[r²SCAN+U] K2NaMnO4 (101) surface (Fddd, orthorhombic), outermost layer K, subsurface Na: displacement of surface potassium atoms away from the middle of the slab = -0.16 Å
[r2SCAN] MnPd5 (10-10) surface (P-62m, hexagonal), outermost layer 2 Pd, subsurface MnPd: displacement of surface palladium atoms away from the middle of the slab = -0.07 Å
[r2SCAN] Zr9Co7In14 (100) surface (Fm-3m, cubic), outermost layer half a layer of In, subsurface Co: displacement of surface indium atoms away from the middle of the slab = -0.12 Å
[r2SCAN] Na2CrO4·4H2O (P21/c), (011) surface, ending in H over half a plane of O, half a plane of O, H, NaH2 and OH2: displacement of surface hydrogen atoms away from the middle of the slab = -0.09 Å
[r2SCAN] Mn3Pd5 (Cmmm), (110) surface, ending in half a plane of MnPd over Pd: displacement of surface palladium atoms away from the middle of the slab = -0.12 Å, displacement of surface manganese atoms away from the middle of the slab = -0.16 Å
[r²SCAN+U] CaCrF5 (11-2) surface (C2/c, monoclinic), outermost layer F, subsurface F, F and Ca2Cr2F4: displacement of surface fluorine atoms away from the middle of the slab = -0.06 Å
[r2SCAN] ErPt2Si2 (001) surface (I4/mmm, tetragonal), outermost layer half a layer of Er, subsurface Si: displacement of surface erbium atoms away from the middle of the slab = -0.46 Å
[r2SCAN] Ca2AlTaO6 (P21/c), (010) surface, ending in half a plane of O over half a plane of O, Ca, O, AlTa, O, Ca and 2 O: displacement of surface oxygen atoms away from the middle of the slab = -0.01 Å
[r²SCAN+U] BaCaVO(PO4)2 (P21/c), (100) surface, ending in half a plane of O over half a plane of O and O: displacement of surface oxygen atoms away from the middle of the slab = -0.32 Å
[r2SCAN] BiCu3Se4 (001) surface (I-42m, tetragonal), outermost layer half a layer of Cu, subsurface 2 Se: displacement of surface copper atoms away from the middle of the slab = -1.24 Å
[r2SCAN] Rb3Ta(O2)4 (101) surface (I-42m, tetragonal), outermost layer half a layer of Rb, subsurface O: displacement of surface rubidium atoms away from the middle of the slab = -0.29 Å
[r²SCAN+rVV10] Sr4SeS3 (C2/m), (201) surface, ending in half a plane of Se over Sr: displacement of surface selenium atoms away from the middle of the slab = 0.09 Å
[r2SCAN] Ba3CdTa2O9 (01-12) surface (P-3m1, trigonal), outermost layer half a layer of O, subsurface BaTa: displacement of surface oxygen atoms away from the middle of the slab = 0.34 Å
[r2SCAN] Zr8C2N3 (001) surface (C2/m, monoclinic), outermost layer half a layer of N, subsurface Zr: displacement of surface nitrogen atoms away from the middle of the slab = -0.57 Å
[r²SCAN+rVV10] KSrPS4 (Pnma), (100) surface, ending in K over S: displacement of surface potassium atoms away from the middle of the slab = -0.27 Å
[r2SCAN] Sr4AlTaO8 (101) surface (Cmmm, orthorhombic), outermost layer Sr4AlTaO8, subsurface Sr4AlTaO8: displacement of surface strontium atoms away from the middle of the slab = -0.13 Å, displacement of surface tantalum atoms away from the middle of the slab = -0.09 Å, displacement of surface aluminum atoms away from the middle of the slab = -0.14 Å